Simulation summary

When a Pnma YScO3(001)/Fd-3m Co3O4(110) junction is calculated with r2SCAN+rVV10, the work of separation is 2.72 J/m², the shortest distance across is 1.83 Å and the interface dipole is -1.31 eV.
When a P3_221 SiO2(10-10)/Pnnm FeSe2(010) junction is calculated with r2SCAN+rVV10, the work of separation is 1.76 J/m², the shortest distance across is 1.95 Å and the interface dipole is 2.30 eV.
When Pnma CaZrO3(010) on P4/nmm Bi2OS2(001) is calculated with r2SCAN+rVV10, the work of separation is 1.15 J/m², the shortest distance across is 2.78 Å and the interface dipole is -0.435 eV.
When a R-3c Cr2O3(0001)/R-3c Al2O3(0001) junction is calculated with r2SCAN+rVV10, the work of separation is 4.31 J/m², the shortest distance across is 1.96 Å and the interface dipole is -0.478 eV.
We ran r2SCAN+rVV10 on Ta(110) in contact with LaScO3(001) (remark: this method failed a lab check: a work of adhesion's change between two substrates) and found that its work of separation is 2.31 J/m², its work of adhesion (at most twice the metal's surface energy) is 2.31 J/m² and its contact angle is 101 degrees.
We ran r2SCAN+rVV10 on Fm-3m NaCl(110) on F-43m GaSb(110), fit 2 and found that its work of separation is 0.192 J/m², its shortest distance across is 2.48 Å and its interface dipole is -0.783 eV.
We ran r2SCAN+rVV10 on a P6_3/mmc Be(0001)/P6_3/mmc Al5C3N(0001) junction (remark: this method failed a lab check: work of separation) and found that its work of separation is 0.894 J/m².
We ran r2SCAN+rVV10 on a P4/nmm SrHCl(001)/I4/m Ba2CaWO6(001) junction and found that its work of separation is 0.569 J/m², its shortest distance across is 2.95 Å and its interface dipole is 1.85 eV.
When a F-43m ZnSe(110)/P-4m2 Ga2AsP(100) [zincblende (110)] junction is calculated with r2SCAN+rVV10, the work of separation is 1.54 J/m², the shortest distance across is 2.32 Å and the interface dipole is -0.0608 eV.
We ran r2SCAN+rVV10 on a Fm-3m CaS(100)/P3_121 Te(10-10) junction and found that its work of separation is 0.304 J/m², its shortest distance across is 3.16 Å and its interface dipole is -0.288 eV.
We ran r2SCAN+rVV10 on P63/mmc GaS(0001) on P42/nmc HfO2(101) and found that its work of separation is 0.486 J/m², its shortest distance across is 3.07 Å and its interface dipole is -0.681 eV.
We ran r2SCAN+rVV10 on a P4_2/nmc HfO2(001)/Pm-3m SrTiO3(100) junction and found that its work of separation is 1.50 J/m², its shortest distance across is 1.94 Å and its interface dipole is 0.951 eV.
When a Fm-3m Pt(100)/Fm-3m Co2FeAl(110) junction, fit 3 is calculated with r2SCAN+rVV10, the work of separation is 5.29 J/m², the shortest distance across is 2.46 Å and the contact potential is 0.991 eV.
When a Fd-3m LaRu2(100)/Fm-3m CaO(100) junction is calculated with r2SCAN+rVV10 (remark: this method failed a lab check: work of separation), the work of separation is 1.14 J/m².
We ran r2SCAN+rVV10 on a Cmc2_1 BaMgF4(010)/Fd-3m ZnGa2O4(110) junction and found that its work of separation is 0.806 J/m², its shortest distance across is 2.08 Å and its interface dipole is -1.04 eV.
When an I4/mmm In(110)/F-43m BAs(100) junction, fit 4 is calculated with r2SCAN+rVV10 (remark: this method failed a lab check: work of separation), the work of separation is 2.09 J/m².
When a P6_3/mmc Zr(0001)/P6_3/mmc MnSb(10-10) junction, fit 2 is calculated with r2SCAN+rVV10, the work of separation is 2.68 J/m², the shortest distance across is 2.81 Å and the contact potential is -0.284 eV.
When a Fm-3m LiBr(100)/Fm-3m Li2O(111) junction is calculated with r2SCAN+rVV10, the work of separation is 0.236 J/m², the shortest distance across is 2.95 Å and the interface dipole is 0.468 eV.
We ran r2SCAN+rVV10 on a Cmce Bi2TeO6(010)/F-43m BN(110) junction and found that its work of separation is 2.09 J/m², its shortest distance across is 1.46 Å and its interface dipole is -1.24 eV.
We ran r2SCAN+rVV10 on a Pcca BiGaO3(010)/Cm ScAl3N4(010) [wurtzite (11-20)] junction and found that its work of separation is 1.48 J/m², its shortest distance across is 1.79 Å and its interface dipole is -1.32 eV.
When Ir(001) in contact with YVO4(100) is calculated with r2SCAN+rVV10 (remark: this method failed a lab check: a work of adhesion's change between two substrates), the work of separation is 1.12 J/m², the work of adhesion (at most twice the metal's surface energy) is 1.12 J/m² and the contact angle is 133 degrees.
When a P4_2/mnm ZnSb2O6(100)/Pm-3m KZnF3(100) junction is calculated with r2SCAN+rVV10, the work of separation is 1.06 J/m², the shortest distance across is 1.93 Å and the interface dipole is 1.69 eV.
When an Amm2 BaTiO3(100)/Aem2 Bi2TeO5(100) junction is calculated with r2SCAN+rVV10, the work of separation is 1.28 J/m² and the shortest distance across is 2.08 Å.
When an I4/mmm TiAl3(112)/Pnma Ni2Si(001) junction is calculated with r2SCAN+rVV10, the work of separation is 3.48 J/m², the shortest distance across is 2.35 Å and the contact potential is -0.326 eV.
We ran r2SCAN+rVV10 on a P6_3mc ZnO(10-10)/R-3 CaSnO3(01-12) junction and found that its work of separation is 1.33 J/m², its shortest distance across is 2.02 Å and its interface dipole is 1.35 eV.
We ran r2SCAN+rVV10 on a Fm-3m Cu(111)/P6_3/mmc Cr2AlC(0001) junction and found that its work of separation is 4.19 J/m², its shortest distance across is 2.36 Å and its contact potential is 0.265 eV.
When a Pnma CaTiO3(010)/P-1 HfZrO4(001) [baddeleyite (001)] junction is calculated with r2SCAN+rVV10, the work of separation is 2.36 J/m², the shortest distance across is 1.99 Å and the interface dipole is 0.539 eV.
We ran r2SCAN+rVV10 on Fm-3m LiF(100) on I23 Bi12SiO20(100), fit 2 and found that its work of separation is 0.427 J/m², its shortest distance across is 1.92 Å and its interface dipole is -0.0971 eV.
When R-3m Ti5Al2C3(0001) on P63mc AlN(10-10), fit 4 is calculated with r2SCAN+rVV10 (remark: this method failed a lab check: work of separation), the work of separation is 3.01 J/m².
We ran r2SCAN+rVV10 on a Fm-3m BaSe(100)/P2_1/c HfO2(11-1) junction and found that its work of separation is 0.639 J/m², its shortest distance across is 2.62 Å and its interface dipole is -0.796 eV.
We ran r2SCAN+rVV10 on Ni(001) in contact with Ca-terminated CaZrO3(010) (remark: this method failed a lab check: a work of adhesion's change between two substrates) and found that its work of separation is 1.53 J/m², its work of adhesion (at most twice the metal's surface energy) is 1.53 J/m² and its contact angle is 118 degrees.
We ran r2SCAN+rVV10 on a Fm-3m Pt(110)/Im-3m W(110) junction and found that its work of separation is 5.53 J/m², its shortest distance across is 2.56 Å and its contact potential is 0.510 eV.